compound, system, theory, mean distance to the closest neighbouring atom [Å], slab thickness d between the centres of the outermost atoms [Å], minimum atomic pair distance r_min [Å]
rhombohedral bismuth(112̄0) surface, 18.1 Å thick, PBEsol, 2.999, 15.40, 2.954